First-principles data

r2SCAN meta-GGA predicts that the (100) facet of indium aluminum nitride (InAl₂N₃) (space group Cmc2₁, #36) has a γ_surf of 2.03 J m-2. r2SCAN meta-GGA predicts that a CuAu-ordered AgInSe₂(001) slab (space group P-4m2, #115) has a γ_surf of 0.21 J m-2. r2SCAN meta-GGA gives the (001) facet of cobalt nickel germanide (Co₂NiGe₂) (space group Pmma, #51) a γ_surf of 1.65 J m-2. r2SCAN meta-GGA predicts that the (20-1) surface of AgAu5 (space group Cm) has a γ_surf of 0.86 J m-2. r2SCAN meta-GGA predicts that an Ag₄In₄(TeO₄)(SeO₄)₇(20-1) slab (space group Cm, #8) has a γ_surf of 0.34 J m-2. r2SCAN meta-GGA predicts that the (211) surface of HfTiIr (space group Imma) has a γ_surf of 2.33 J m-2. r2SCAN meta-GGA predicts that an intermetallic Na₂Cu₄In₃(112) slab (space group C2/m, #12) has a γ_surf of 0.24 J m-2. r2SCAN meta-GGA gives a Ca₁₆TiGe₁₅O₄₈(211) slab (space group P-1, #2) a γ_surf of 1.36 J m-2. r2SCAN+rVV10 gives an AgInSeS(101) slab (space group I2₁2₁2₁, #24) a γ_surf of 0.51 J m-2. r2SCAN meta-GGA predicts that an intermetallic SrCu₄Au₈(100) slab (space group I4/mmm, #139) has a γ_surf of 0.98 J m-2. r2SCAN meta-GGA predicts that the (102) facet of magnesium mercury cadmium sulfide (Mg₂HgCdS₄) (space group I-42m, #121) has a γ_surf of 0.51 J m-2. r2SCAN meta-GGA gives the (331) facet of tungsten technetium silicide (WTc₂Si) (space group Fm-3m, #225) a γ_surf of 2.94 J m-2. r2SCAN+rVV10 gives a Ca₃₅RuN₁₂Te₁₈(2-10) slab (space group P1, #1) (remark: may be polar) a γ_surf of 0.79 J m-2. r2SCAN+rVV10 gives a Na₃GeTe₃(11-1) slab (space group C2/c, #15) (remark: perhaps lowered by a distortion) a γ_surf of 0.29 J m-2. r2SCAN+rVV10 gives an intermetallic EuZn₅(11-20) slab (space group P6/mmm, #191) a γ_surf of 1.32 J m-2. r2SCAN meta-GGA predicts that the (21-31) surface of Sc3RhO6 (space group R-3) (remark: may be polar) has a γ_surf of 1.60 J m-2.